First-principles data

* P-6m2 TaN(10-10) on P-6m2 InSe(0001): r²SCAN+rVV10 with HSE06 band edges (remark: this method failed a lab check: a barrier's change between two metals on one substrate) φBn 0.88 eV, φBp 0.22 eV
* RhSn2/ZnSe(001) contact: r²SCAN with HSE06 band edges (remark: this method failed its lab check) φBn 1.13 eV, φBp 1.16 eV
* NbPt2/InAlAs2(001) contact: r²SCAN with HSE06 band edges (remark: this method failed its lab check) φBn 0.54 eV, φBp 0.82 eV
* tetragonal MnGa(001) on a tetragonal ThOS(001) substrate: r²SCAN+rVV10 with HSE06 band edges (remark: this method failed a lab check: a barrier's change between two metals on one substrate) φBn -0.30 eV, φBp 2.14 eV
* Sr0.6Ti0.4O1.4/GaN interface: r²SCAN with hybrid band edges (remark: a learned potential made the glass; this method failed a lab check: barrier for electrons) conduction band offset Ec(Sr0.6Ti0.4O1.4) − Ec(GaN) 1.812 eV
* P63/mmc Ti2AlN(0001) on I4/mmm Dy2O2Te(103): r²SCAN+rVV10 with HSE06 band edges (remark: this method failed a lab check: a barrier's change between two metals on one substrate; 4f levels left out) φBn 0.00 eV, φBp 1.66 eV
* Ba0.7Al0.3O1.15/GaN interface: r²SCAN with hybrid band edges (remark: a learned potential made the glass; this method failed a lab check: barrier for electrons) conduction band offset Ec(Ba0.7Al0.3O1.15) − Ec(GaN) 1.307 eV
* tetragonal Co2B(101) on a hexagonal AlN(10-10) substrate: r²SCAN+rVV10 with HSE06 band edges (remark: this method failed a lab check: a barrier's change between two metals on one substrate) φBn 2.96 eV, φBp 2.69 eV